Simulation summary

Ta((CH3)3CN)(N(CH3)2)3 + Si2H6 → Ta(SiH3NC(CH3)3)(N(CH3)2)3(SiH3) addition channel in the gas phase
functional: transition-state theory with Eckart tunneling on r2SCAN-D4//ωB97X-D3(BJ)
remark: not checked against measurements; a lower saddle may exist; may be far slower at low pressure
log₁₀[k_∞(100 °C)/(cm³ molec⁻¹ s⁻¹)]: -33.2
log₁₀[k_∞(200 °C)/(cm³ molec⁻¹ s⁻¹)]: -29.5
log₁₀[k_∞(300 °C)/(cm³ molec⁻¹ s⁻¹)]: -27.1
log₁₀[k_∞(400 °C)/(cm³ molec⁻¹ s⁻¹)]: -25.3

reaction 5 Ni(Me-amd)2(g) + 7/2 Al(CH3)3(g) → Ni5Al3(s) + 1/2 Al(Me-amd)(CH3)2(g) + 19/2 CH3CHNCH3(g) + 19/2 HCN(g) + 19/2 CH4(g), Me-amd: N,N'-dimethylacetamidinate
functional: RPBE//rev-vdW-DF2
remark: this method missed its lab check, putting depositions too far uphill
reaction energy from total electronic energies: -2.81 eV
reaction Gibbs energy at 200 °C with all gaseous species at partial pressures of 1 bar: -17.67 eV
reaction Gibbs energy at 300 °C with all gaseous species at partial pressures of 1 bar: -20.46 eV
reaction Gibbs energy at 400 °C with all gaseous species at partial pressures of 1 bar: -23.21 eV

clean (110) surface of Ta, reaction TiCl3* → TiCl2* + Cl* (further dissociation; following TiCl4 → TiCl3* + Cl*; the grafted Ti is bonded to four Ta of the surface), 1.23 nm² surface cell
functional: rev-vdW-DF2//r2SCAN+rVV10
remark: not checked against measurements; its electronic state is in doubt
energy change of the reaction: -0.01 eV

intermediate in the gas-phase oxidative addition of SiH2Cl2 to IrCl3 to give Ir(SiH2Cl)Cl4, triplet, with both the old and the new bonds, off the path
functional: ωB97X-D3(BJ)
ΔS(298 K, 1 bar) relative to separated reactants: -164.6 J/(mol K)
r(Ir–H) for the extra bond linking the two reactants: 1.84 Å
Mayer bond order of the additional Ir–H bond between the two reactants: 0.24
Hirshfeld partial charge summed over the first reactant's atoms: -0.28 e
net unpaired spin population on the atoms from the first reactant: 1.80